First-principles data

[r2SCAN+rVV10//rev-vdW-DF2] H2O2* → 2 OH* on CH2CHCH2-precovered Rh(111) (3.0 CH2CHCH2/nm²), 1.01 nm² cell (remark: the same calculation in rev-vdW-DF2 missed its lab check on clean surfaces' barriers; any barrier to entering the layer is left out; the slab's lower magnetic state isn't used): energy of the transition state relative to the gas-phase reactant = -0.66 eV
[r2SCAN+rVV10] AlN(0001), with OH on three in four of the top Al atoms and H2O on the rest, after adsorbing 2.0 HCl per nm², 1.00 nm² cell (remark: a rebuilt layer, which a real surface needn't reach; the polar slab has an unscreened field; the starting surface has a lower form): mean Bader charge before the modification (surface N bonded to 2 H of the added atoms) = -2.49 e, mean Bader charge after the modification (surface N bonded to 2 H of the added atoms) = -1.72 e, mean length of the intact back bonds to Al before the modification (surface N bonded to 2 H of the added atoms) = 1.884 Å, mean length of the intact back bonds to Al after the modification (surface N bonded to 2 H of the added atoms) = 1.918 Å
[PBEsol + harmonic transition-state theory on rescaled r2SCAN geometries and vibrations] CoTi in Pm-3m, cubic, carbon diffusing interstitially, under 1 bar each of CH4 and H2, as if the solution stayed dilute and no compound formed (remark: not checked against measurements; run without spin, though r2SCAN and PBEsol would make the crystal ferromagnetic; the whole cell distorts at a saddle, so it may depend much on the cell's size; reaching this path from the most stable site may cost more; beyond the dilute limit, so only a formal value): log10 of the permeability in atoms/(m s) (100 °C) = 4.4, log10 of the permeability in atoms/(m s) (400 °C) = 15.3, log10 of the permeability in atoms/(m s) (800 °C) = 20.6
[r2SCAN ΔSCF on r2SCAN+rVV10 geometries] (110) surface of molybdenum with a 2×1 superstructure of oxygen in threefold hollows at half-monolayer coverage, C atom (in C6H6, which has no bond to the surface; bonded to H and 2 C; one of 6 alike) of reacted (benzene)(1,3-cyclohexadiene)ruthenium (split into C6H8Ru (on Mo and O) and C6H6 (with no bond to the surface)), coverage 0.89 per nm² (remark: not checked against measurements; other products may be lower; a charge-transfer final state, so the main line may lie higher): core-level C 1s binding-energy shift (relative to C bonded to H, 2 C and Ru in gaseous Ru(C6H6)(chd), a mean over 6 such atoms, after adding the adsorbate-free surface's work function) = -1.00 eV, final-state (screening) part of the C 1s shift (relative to C bonded to H, 2 C and Ru in gaseous Ru(C6H6)(chd), a mean over 6 such atoms, after adding the adsorbate-free surface's work function) = -1.58 eV